We ran LAK on r2SCAN geometries on an O atom (bonded to 2 In and 1 Ga; 2.88 Å from the defect) at an O vacancy holding one H (charge -1; as H on metal; the missing O was bonded to 3 In and 1 Ga; nearest metals In at 1.6 Å, In at 1.8 Å, In at 2.2 Å, Zn at 3.5 Å and Ga at 3.6 Å) in InGaZnO4 (amorphous) (remark: such values missed their lab check; a learned potential made the glass; metals trap two of the electrons, and in HSE06 such forms are almost never as stable as charge +1) and found that its electric quadrupole coupling constant C_Q of the O-17 nucleus is 3.65 MHz.